r2SCAN+rVV10 predicts that Fr$_{4}$O$_{5}$Te (I4) has a computed direct band gap of 2.08 eV, a computed E$_{g}$^SOC of 2.09 eV and a computed direct gap E$_{g}$,dir with spin-orbit coupling included of 2.09 eV.

r2SCAN+rVV10 predicts that KSmIn$_{2}$Br$_{6}$ (R3) (remark: 4f levels left out) has a hull distance of 69 meV atom⁻¹ and a theoretical density of 4.09 g/cm^3.

r2SCAN+rVV10 gives LiAuNpTe3 (Cmcm) a cell volume per atom of 29 Å^3/atom.

r2SCAN with spin–orbit coupling predicts that Tl2HgCl4 (Pbam) has a valence-band spin-splitting energy of 0.00 meV, a spin-splitting coefficient α$_{VB}$ of 0.00 eV Å, a spin-splitting energy ΔE (CB) of 0.00 meV and a spin-splitting strength α in the conduction band of 0.00 eV Å.